compound & space group & system & method & calculated E$_{gap}$ [eV] \\
\hline
tetragonal AuCaGa$_{6}$ & P4/mmm, #123 & at 20 gigapascals & vdW-DF3-opt2 & 0.00 \\
tetragonal FeSiZr & P4/nmm, #129 & - & HISS & 0.00 \\